ZB InAs, zinc interstitial defect by DD-RSH-CAM -> double donor level (2+/+) above Ev 0.46 eV, double donor level (2+/+) below Ec 0.01 eV, donor level (+/0) above Ev 0.47 eV, donor level (+/0) below Ec 0.00 eV
Lu2ZrO5 (Cmcm) by r2SCAN with HSE06 band edges -> p-type Fermi-level pinning energy relative to the valence band maximum 2.10 eV, n-type Fermi-level limit below the conduction band edge 0.85 eV
LaCrO3 (Pm-3m), (211) surface, ending in half a plane of O over LaCrO by r2SCAN+U -> height of occupied surface states above the valence-band maximum (VBM) 0.33 eV, energy separation of unfilled surface states below the conduction-band bottom 0.34 eV, direction-averaged surface stress (tensile positive) 0.0 N/m
Cs2KTiF6 (Immm), (011) surface plane, terminated by half a layer of K, with Cs beneath, from the bulk band edges by r2SCAN+U (remark: The ionisation energy lies outside the usual range, so it may be wrong) -> ionisation energy 1.70 eV
LaTa3O9 (Pnma), Ti on Ta's site, site 4a at 0 0 0 by r2SCAN with HSE06 band edges (remark: further charges may be stable) -> number of singly occupied orbitals in the -1 charge state 0.00, number of singly occupied orbitals in the -2 charge state 1
SrCu2O4 (I41/a), interstitial Cu by r2SCAN with HSE06 band edges (remark: further charges may be stable) -> triple donor level (3+/2+) above Ev 0.11 eV, triple donor level (3+/2+) below Ec 2.21 eV, double donor level (2+/+) above Ev 1.23 eV, double donor level (2+/+) below Ec 1.08 eV, transition level (+/-) above Ev 2.09 eV, transition level (+/-) below Ec 0.22 eV
CdInAsS (R3m), interstitial H by DFT-HSE06 -> donor level (+/0) above Ev 0.91 eV, donor level (+/0) below Ec 0.00 eV
CaPt2Ge2 (P4/nmm), (101) surface, ending in half a plane of Ca over PtGe by DFT-r2SCAN -> E_vac − EF 3.29 eV
Ba2HfO4 (I4/mmm), native oxygen interstitial by r2SCAN with HSE06 band edges -> no-phonon line energy for electron trapping by the defect in charge state -1 2.72 eV, reorganisation energy λ for electron capture by a centre of charge -1 2.16 eV
Ba3TiS5 (I4/mcm), Cl on S's site, site 4c at 0 0 0 by r2SCAN+rVV10 with HSE06 band edges -> donor level (+/0) above Ev 2.11 eV, donor level (+/0) below Ec 0.10 eV
La5RuTe2 (Pbam), (100) surface plane, La-terminated, with La and Te beneath by r2SCAN+rVV10 -> direction-averaged surface stress (tensile positive) 0.8 N/m
ordered Mg0.25Hg0.75S (P-43m), mercury-on-magnesium antisite by DD-RSH-CAM (remark: further charges may be stable) -> triple donor level (3+/2+) above Ev 0.07 eV, triple donor level (3+/2+) below Ec 1.64 eV, transition level (2+/0) above Ev 0.37 eV, transition level (2+/0) below Ec 1.33 eV
NbTcS4 (Pm) by DFT-HSE06 -> calculated monolayer bandgap Eg 1.43 eV
MgCuSn (F-43m), (100) surface, ending in Cu over MgSn by DFT-r2SCAN -> E_vac − EF 3.95 eV
TiFeIrAl (F-43m), aluminum vacancy, in the growth that favours it most by r2SCAN with HSE06 band edges -> defect formation enthalpy with the Fermi energy at midgap 2.65 eV
LiTaF6 (R-3), hafnium at the tantalum position by r2SCAN with HSE06 band edges (remark: further charges may be stable) -> number of singly occupied orbitals in the 0 charge state 1, number of singly occupied orbitals in the -1 charge state 0.00
ordered AgInTe0.5Se1.5 (C2), (110) surface plane, Se-terminated, with In beneath, from the bulk band edges by DFT-HSE06 -> electron affinity (EA) 5.01 eV
ordered Cd0.25Zn0.75O (Pmn2_1), aluminum at the zinc position, site 2a at 0 0.82 0.5 by r2SCAN with HSE06 band edges (remark: further charges may be stable; Its formation energy is below zero at every Fermi level, so either the crystal takes up this defect in bulk, or a competing phase that would limit it isn't listed) -> donor level (+/0) above Ev 1.96 eV, donor level (+/0) below Ec 0.02 eV
CuNiF6 (R-3), (01-12) surface plane, terminated by half a layer of F, with 2 F and CuNi beneath, from the bulk band edges by r2SCAN+U -> ionisation energy 10.48 eV
Ba2FeWO6 (R-3m), neutral iron vacancy, Fe-rich by r2SCAN+U -> change in net magnetic moment 4 μB
β-SnS (Cmcm), (111) surface, ending in SnS over SnS by r2SCAN+rVV10 -> direction-averaged surface stress (tensile positive) -0.8 N/m
Na3HoCl6 (P2_1/c), (10-1) surface plane, Cl-terminated, with Cl and Cl beneath, from the bulk band edges by r2SCAN+rVV10 (remark: 4f levels left out) -> ionisation energy 8.22 eV
hexagonal YInO3 (P6_3cm), nitrogen at the oxygen position, site 4b at 1/3 2/3 0.24, in the growth that favours it most by r2SCAN with HSE06 band edges -> formation energy (charge +3, Fermi level at VBM) -0.43 eV, formation energy (charge +2, Fermi level at VBM) 0.50 eV, formation energy (charge 0, Fermi level at VBM) 2.63 eV, formation energy (charge -1, Fermi level at VBM) 4.59 eV
PdSeO4 (C2/c), Cl on O's site, site 8f at 0.02 0.23 0.08, in equilibrium with the phases into which the crystal would decompose by r2SCAN with HSE06 band edges -> defect formation enthalpy with the Fermi energy at midgap 2.03 eV
SnSe5 (C2/m), (40-1) surface plane, Se-terminated, with Se, Se and Se beneath, from the bulk band edges by DFT-HSE06 -> electron affinity (EA) 5.50 eV
Sr2B5O9(OH)·H2O (P1), O vacancy, site 1a at 0.44 0.85 0.92 by r2SCAN with HSE06 band edges (remark: further charges may be stable) -> ZPL (h⁺ capture at q = 0) 3.70 eV, structural relaxation energy after a defect of charge 0 captures a hole 2.50 eV, mean energy of the phonons coupled to hole capture by a centre of charge 0 95 meV, lower bound on the HR factor for hole capture at charge 0 26.5, classical barrier for nonradiative hole capture in charge state 0 0.14 eV, Eem (radiative h⁺ capture, initial charge 0) 1.20 eV
CuNbO3 (C2/m), interstitial Nb by r2SCAN with HSE06 band edges (remark: further charges may be stable) -> number of singly occupied orbitals in the +5 charge state 0.00, number of singly occupied orbitals in the +4 charge state 1, number of singly occupied orbitals in the +3 charge state 0.00, number of singly occupied orbitals in the +2 charge state 1, number of singly occupied orbitals in the +1 charge state 0.00
CuHgSeBr (Pmma), oxygen at the bromine position, site 2e at 0.25 0 0.49 by DFT-HSE06 (remark: further charges may be stable) -> acceptor level (0/-) above Ev 0.58 eV, acceptor level (0/-) below Ec 1.23 eV
sulvanite Cu3VS4 (P-43m), (100) surface, ending in half a plane of Cu over 2 S, from the bulk band edges by DFT-r2SCAN -> electron affinity (EA) 3.34 eV
zinc blende ZnS (F-43m), sulfur vacancy, in the growth that favours it most by r2SCAN with HSE06 band edges -> defect formation enthalpy with the Fermi energy at midgap 2.17 eV
rutile GeO2 (P42/mnm), O vacancy by DFT-HSE06 (remark: further charges may be stable) -> transition level (2+/0) above Ev 2.55 eV, transition level (2+/0) below Ec 1.19 eV
K2Si2O5 (Cc), fluorine at the oxygen position, site 4a at 0.4 0.08 0.22 by DFT-HSE06 -> transition level (+/-) above Ev 4.91 eV, transition level (+/-) below Ec 1.26 eV